- F3K2Li in #15: HSEsol electron effective mass m* 0.60 m_e
- Mn2V in #139: DFT-r2SCAN mass density 7.893 g/cm³, nearest-neighbor distance averaged over all atoms 2.441 Å, length of lattice vector a 2.824 Å, unit cell dimension c 8.481 Å, average Mn-site bond length (8 nearest neighbors) 2.450 Å
- Al5CaRh in #123: DFT-PBEsol density of states within about 0.2 eV of the Fermi energy 0.323 states/eV per atom, GH 64.69 GPa, Hill-averaged Young's modulus 155.5 GPa, elastic stiffness constant C11 184.9 GPa, elastic stiffness constant C12 29.91 GPa, elastic stiffness constant C13 47.48 GPa
- NbCoGa2 in P4/mmm, -1% uniaxial strain along [100]: r2SCAN+rVV10 calculated energy band gap 0.00 eV